Calculated properties

Crystal	Symmetry	System	Functional	Remark	Result
CuHfRhSn	F-43m	(1 1 0) surface plane, top layer CuHfRhSn, then CuHfRhSn	r2SCAN	-	outer atoms move out from slab middle (Hf) -0.06 Å; outer atoms move out from slab middle (Rh) -0.18 Å; outer atoms move out from slab middle (Cu) 0.12 Å; outer atoms move out from slab middle (Sn) 0.17 Å
GdCu2O4	C2/c	(110) surface, ending in half a plane of Cu over GdO, from the bulk band edges	HSE06	-	electron affinity 4.27 eV
monoclinic hafnium oxide	P21/c	Cu_i–C_O pair	HSE06	C_O–Cu_i(+7) may not be converged; the host may rearrange around C_O(+6); C_O(+6) may not be converged; a level of C_O–Cu_i may be missing	binding energy (positive if they attract) (C_O(+6) + Cu_i(+1) → C_O–Cu_i(+7)) -0.36 eV
Ni0.625Mg0.375O	Fm-3m	random alloy	r2SCAN+U	-	mean sizes of spin moments in atomic spheres (Ni) 1.67 μB
Cd3Te4Zn	P-43m	vanadium-on-Zn substitution, under the most favorable growth conditions for the defect	r2SCAN+rVV10 with HSE06 band edges	-	formation energy with Fermi level at valence band top (charge +2) 0.75 eV; formation energy with Fermi level at valence band top (charge +1) 0.22 eV; formation energy with Fermi level at valence band top (charge 0) 1.07 eV; formation energy with Fermi level at valence band top (charge -1) 3.25 eV
CdMgTe4Zn2	I-42m	(0 0 1) surface plane, top layer half a plane of Zn, then 2 Te, from the bulk band edges	HSE06	-	electron affinity 3.45 eV
Co3Ga2Ge2	Immm	(1 0 1) surface plane, top layer Ge, then Co	r2SCAN	-	outer atoms move out from slab middle (Ge) -0.01 Å
CH3NH3AsO2·H2O	P21	(0 0 1) surface plane, top layer H, then O	r2SCAN+rVV10	-	outer atoms move out from slab middle (H) 0.14 Å